Computed values

At the r²SCAN with spin–orbit coupling level, ordered InSe₀.₇₅S₀.₂₅ [Pmn2₁] shows a SOC-induced valence-band spin splitting of 0.00 meV and a conduction-band spin splitting of 0.00 meV.